Calculated properties

| crystal | symmetry | method | remark | result |
|---|---|---|---|---|
| orthorhombic As4 Te1 Y5 | Immm | r2SCAN+rVV10 | - | Te 5s-band center vs. E_F (occupied states) -12.67 eV; Te 5p orbital occupancy per atom 4.5; Te 5p-band center vs. E_F (occupied states) -4.30 eV |
| orthorhombic As1 Cl2 Rb5 S4 | Amm2 | HSE06 hybrid DFT | - | calculated VBM–CBM gap 3.38 eV |
| monoclinic Ge1 Ni3 P1 | Cm | r2SCAN meta-GGA | - | interband imaginary permittivity ε″ at 0.5 eV 79; interband imaginary permittivity ε″ at 0.75 eV 55; interband imaginary permittivity ε″ at 1 eV 39; interband imaginary permittivity ε″ at 1.25 eV 32; interband imaginary permittivity ε″ at 1.5 eV 24; interband imaginary permittivity ε″ at 2 eV 19 |
| orthorhombic Ir1 Sn4 Y2 | Amm2 | r2SCAN meta-GGA | - | density of states at the Fermi energy 0.45 per eV per atom |
| triclinic C₁₁H₁₃N₃O₉Zn | P-1 | r2SCAN+rVV10 | - | elastic constant C11 26.5 GPa; elastic constant C12 19.3 GPa; elastic constant C13 13.8 GPa; elastic constant C22 62.2 GPa; elastic constant C23 22.9 GPa; elastic constant C33 56.2 GPa |
| hexagonal Dy1 In1 Ir1 | P-62m | r2SCAN meta-GGA | - | NN Ir–In separation 2.74 Å; NN Dy–Ir separation 3.00 Å |
| K2Np(PO4)2 | P-3 | r2SCAN meta-GGA | - | magnitude of the Np spin magnetic moment with spin-orbit coupling 2.50 μB |
| orthorhombic Au6 La1 Pd6 | Immm | r2SCAN meta-GGA | - | C_abs/V of a small sphere in water (400–700 nm) 19 μm²/μm³; C_abs/V of a small sphere in water (700–1350 nm) 5.9 μm²/μm³ |
| orthorhombic Mo1 Ru1 V6 | Amm2 | r2SCAN meta-GGA | metallic, and in good metals electrons carry most of the heat | Wiedemann–Franz estimate of κ_e at T = 300 K 35 W/(m K); K/μ 4.11; longitudinal wave speed c_L 6.19 km/s; shear sound velocity 2.65 km/s; mean sound velocity v_m 3.00 km/s; Θ_D 375 K; minimal lattice thermal conductivity (k_min) 1.1 W/(m K) |
| hexagonal Na2 O3 Re1 | P6₃/mcm | r2SCAN+SOC | - | SOC-induced valence-band spin splitting 0.00 meV; valence-band spin-splitting coefficient α 0.00 eV Å; spin splitting of the conduction band 0.00 meV; conduction band spin splitting parameter α_c 0.00 eV Å |
| monoclinic Cu4 O5 Pt1 | P2/m | r2SCAN meta-GGA | - | magnitude of the Cu spin magnetic moment with spin-orbit coupling 0.56 μB |
| orthorhombic C1 Cu1 F1 K1 O3 | Pmc2₁ | r2SCAN+U | - | antiferromagnetic-to-paramagnetic transition temperature 39 K; mean-field estimate of the ordering temperature 166 K; Weiss constant θ -169 K; spin-wave bandwidth 86 meV; highest magnon speed 51 km/s; lowest magnon propagation speed 2.6 km/s |
| AgAl5S8 | F-43m | r2SCAN meta-GGA | - | volume per atom 18.5 Å³/atom |
| triclinic C₁₁H₂₀AuClN₄O | P-1 | r2SCAN+SOC | - | r2SCAN gap with SOC 3.16 eV |
| tetragonal B1 Ni2 Rh4 Sn2 | I4/mmm | r2SCAN meta-GGA | - | Sn 5p orbital occupancy per atom 2.5; Sn 5p-band center vs. E_F (occupied states) -4.36 eV; B 2p orbital occupancy per atom 2.4; B 2p-band center vs. E_F (occupied states) -5.06 eV |
| orthorhombic As2 Na3 Tl1 | Ibam | r2SCAN+rVV10 | - | electric field gradient (EFG) V_zz at thallium nuclei -83.7 ×10²¹ V/m²; asymmetry parameter η of the Tl EFG tensor 0.02; electric field gradient (EFG) V_zz at arsenic nuclei 25.6 ×10²¹ V/m²; asymmetry parameter η of the As EFG tensor 0.00; absolute value of the nuclear quadrupole coupling constant of arsenic 193 MHz; highest-frequency As NQR line 96.3 MHz |